First-principles data

We ran HSE06 ΔSCF on r2SCAN+rVV10 geometries on a surface Zn atom (bonded to 3 O, and to N of the adsorbate; 1.6 Å below the adsorbate-free surface's top heavy atom) beside reacted ZrCp(NMe2)3 (split into C9H17N2Zr (on O and Zn) and C2H6N (on Ga)) on clean a-InGaZnO4 slab (coverage 0.86 per nm²) (remark: its lab check passed, but had no case like this; one small patch, and a learned potential made the glass; its calibration, in a metal, may not carry over; other products may be lower) and found that its EB(Zn 2p3/2) (adsorbate-free surface E_vac = 0, calibrated to one experimental line) is 1027.22 eV.

We ran r2SCAN ΔSCF on r2SCAN+rVV10 geometries on a surface Zn atom (bonded to 2 O and 2 F, and to Cl of the adsorbate; 2.7 Å below the adsorbate-free surface's top heavy atom) beside reacted MoO2Cl2 (split into ClMoO2 (on F, O and Zn) and Cl (on Zn)) on fluorinated wurtzite ZnO(10-10), with 11.9 F per nm² (coverage 0.75 per nm²) (remark: its lab check passed, but had no case like this; the surface is metastable, as it has a lower form; its calibration, in a metal, may not carry over; other products may be lower) and found that its EB(Zn 2p3/2) (adsorbate-free surface E_vac = 0, calibrated to one experimental line) is 1028.67 eV.